We ran HSE06 ΔSCF on r²SCAN+rVV10 geometries on a surface Zr atom (bonded to 6 O, and to Cl of the adsorbate; 1.4 Å below the adsorbate-free surface's top heavy atom) beside intact adsorbed SiMe3Cl on clean monoclinic ZrO2(-111) slab (θ = 0.75 nm⁻²) (remark: its lab check passed, but had no case like this; at best metastable, as a reacted form is lower; less sure for a transition metal in a compound) and found that its binding energy offset of the zirconium 3d5/2 photoemission peak from the substrate's own peak is 0.13 eV.